Task: estimate the r²SCAN+rVV10 result for a freestanding HfO₂ membrane with (011) faces and 8 cation layers, derived from the monoclinic P21/c polymorph (with 3 × (O replaced by NH) on each face per 37 Å² cell) (remark: not checked against measurements).
Answer: mean bond length of N bound to 4 cations (inside the film) 2.11 Å and mean Bader charge of N bound to 4 cations (inside the film) -1.64 e